Computed values

| Compound | Symmetry | Method | ΔE_mix vs. P3m1 In4ScAlN6 and P3m1 In4ScAlAs6 [meV atom⁻¹] |
|---|---|---|---|
| In4ScAlAs5N | P3m1 | PBEsol | 104.9 |